Calculated properties

GaAl2PAs2(010) surface [Imm2, #44], 12.0 Å thick film
functional: DFT-PBE
mean distance to the nearest neighbour: 2.409 Å
distance between the film's outermost nuclei: 10.50 Å
shortest distance between two atoms: 2.354 Å